## type-I clathrate Sn (space group Pm-3n)
r²SCAN results
Pugh ratio (K/G): 1.77
vl: 3.63 km s⁻¹
transverse sound velocity: 2.06 km s⁻¹
Debye velocity: 2.30 km s⁻¹
TD: 200 K
minimum lattice thermal conductivity κ_min: 0.37 W m⁻¹ K⁻¹
experiment: Sn (I41/amd): longitudinal speed of sound = 3380 m/s (293 K), transverse speed of sound = 1594 m/s, or 1.594 km/s (293 K); Sn (tetragonal, I41/amd): Debye temperature = 195 K (approximate)

## BaBiMg2Sb (space group P3m1)
r²SCAN+rVV10 results
Pugh ratio (K/G): 1.48
vl: 3.77 km s⁻¹
transverse sound velocity: 2.25 km s⁻¹
Debye velocity: 2.49 km s⁻¹
TD: 231 K
minimum lattice thermal conductivity κ_min: 0.45 W m⁻¹ K⁻¹

## Pt2Si2Tb (space group I4/mmm)
r²SCAN results
small-sphere absorption in water over the 400–700 nm range: 23 μm²/μm³
small-sphere absorption in water over the 700–1350 nm range: 5.8 μm²/μm³

## T-CuLa2O4 (space group I4/mmm)
HSE06 results
calculated smallest direct gap: 3.18 eV

## Fe7Al (space group I4/mmm)
r²SCAN results
magnetisation μ0M: 2.16 T
spin polarisation at the Fermi level: -27 %

## AuZn3Zr (space group P21/m)
r²SCAN results
cell volume per atom: 16.2 A^3/atom

## BaGa4Ir (space group Pmma)
r²SCAN results
cell volume per atom: 21.2 A^3/atom

## CaCu2S2 (space group I41/amd)
r²SCAN results
Ca-site Vzz: -0.113 ×10²¹ V/m²
ηQ(Ca): 0.00
magnitude of CQ(Ca): 0.112 MHz
highest NQR transition frequency for Ca: 0.024 MHz
Cu-site Vzz: -10.3 ×10²¹ V/m²
ηQ(Cu): 0.08

## AgPd2Sc4 (space group R-3m)
r²SCAN results
density of states at the Fermi energy: 0.74 per eV per atom

## YZrCu6 (space group Pmm2)
r²SCAN results
ρλ figure of merit along the worst transport axis: 18.9 ×10⁻¹⁶ Ω m²

## Br6Cs2MnPb (space group P-3m1)
r²SCAN+U+rVV10 results
DOS effective mass md* of the conduction band: 1.2 m_e
effective density of states in the conduction band at 300 K: 3.4e+19 per cm³
energy distance to the next-lowest conduction band with the same spin orientation: 0.12 eV
hole effective mass mp*: 2.3 m_e
density-of-states mass md* for holes: 4.3 m_e
effective density of states in the valence band at 300 K: 2.2e+20 per cm³

## Co3Pd4 (space group C2/m)
r²SCAN results
Co 3d electron count per atom (filled states): 7.6
centroid of the occupied Co 3d PDOS (EF = 0): -2.79 eV
Pd 4d electron count per atom (filled states): 9.3
centroid of the occupied Pd 4d PDOS (EF = 0): -3.23 eV